the reaction CoCp(CO)2* → Co(CO)2* + (Cp)* on Si-terminated CoSi2(111) precovered with 6.1 Co per nm², 1.49 nm² cell; rev-vdW-DF2 (remark: DFT didn't follow the whole path); d(Co–C) at the transition state for the bond being cleaved: 2.79 angstrom; imaginary frequency of the transition state (magnitude, rigid slab): 88 cm-1; Q_ads^TS (Bader, net): -0.70 e; ΔZPE‡ (forward): -0.06 eV